crystal & symmetry & system & method & result \\
\hline
Ge$_{6}$Si$_{5}$C$_{3}$ & Cm & uniaxially strained by +1% along [001] & DFT (PBEsol) & N(E) within ~0.4 eV of E$_{F}$ 0.103 states/eV per atom; strain-induced change in total energy 0.687 meV per atom; uniaxial tensile stress (negative in compression) 1.406 GPa \\
MgBeSi$_{2}$P$_{4}$ & I$\bar{4}$ & - & HSE06 hybrid DFT & theoretical E$_{g}$ (direct) 1.976 eV; harmonic mean of the directional hole effective masses 0.395 mₑ \\
C26H10F4S4 & P21/c & at 0.5 GPa & DFT-LDA & theoretical E$_{g}$ (direct) 2.030 eV \\
MgCd$_{4}$SeTe$_{4}$ & R3m & - & PBE0-1/3 & theoretical E$_{g}$ (direct) 2.514 eV \\